Simulation summary

Compound & Symmetry & Theory & Remark & Formation energy from the elements [eV atom⁻¹] & observed \\
\hline
Sc4Ag2NiAl & R-3m & r²SCAN & - & -0.37 & - \\
chalcopyrite CdGeAs2 & I-42d & r²SCAN & - & -0.15 & formation enthalpy -64.8 kJ/mol \\
Fe2Ni9Sn & P4/mmm & DFT-LDA & doubtful: it includes the strain energy of another functional's geometry & -0.08 & - \\
MoW2Se3Te3 & P3m1 & r²SCAN & doubtful: it includes the strain energy of another functional's geometry & -0.18 & - \\